Computed values

compound & space group & method & result \\
\hline
Pd4Cu3Sb & #51 & r2SCAN & interband ε_2 at 3 eV 10; interband ε_2 at 5 eV 5.5 \\
BaIn2Te4 & #125 & r2SCAN+rVV10 & pressure coefficient of the band gap dE_g/dP -62.1 meV/GPa; calculated ∂E_g/∂(ln V) 1.48 eV; calculated volume deformation potential of the minimum direct band gap 1.59 eV; bulk modulus B 23.8 GPa \\
W3MoTe2Se4S2 & #156 & r2SCAN+rVV10 & DOS at E_F with SOC 0.03 per eV per atom \\
C2H7B7ClIP2 & #14 & r2SCAN+rVV10 & E_hull 207 meV atom⁻¹; atomization energy per atom 4.43 eV per atom; mass density 2.11 g cm⁻³; formation energy with SOC -0.143 eV per atom \\